GGA-PBE predicts that K4NaCl5 (C2/m) (+2% biaxial (001) strain at constant perpendicular cell length) has an average nearest-neighbor distance ⟨d_NN⟩ of 3.073 angstrom, a shortest bond length from K to its first coordination sphere of 3.121 angstrom and a maximum distance from K to its first-shell neighbors of 3.256 angstrom.

PBE+D3(BJ) predicts that V2WMoS8 (Pmm2) (+3% biaxial strain in the (010) plane, other dimensions held) has an average nearest-neighbor distance ⟨d_NN⟩ of 2.378 angstrom, a shortest bond length from Mo to its first coordination sphere of 2.405 angstrom and a maximum distance from Mo to its first-shell neighbors of 2.409 angstrom.

DFT-LDA gives Sr2CaPb3O9 (Cmmm) (at the lattice parameters of Sr2CaRu3O9) an average nearest-neighbor distance ⟨d_NN⟩ of 2.045 angstrom and a Pb-site bond length averaged over the 6 nearest neighbours of 1.937 angstrom.

PBE+D3(BJ) predicts that BiSb3SeTe5 (R3m) (+2% biaxial (0001) strain at constant perpendicular cell length) has an average nearest-neighbor distance ⟨d_NN⟩ of 3.051 angstrom, a shortest bond length from Te to its first coordination sphere of 3.023 angstrom and a maximum distance from Te to its first-shell neighbors of 3.253 angstrom.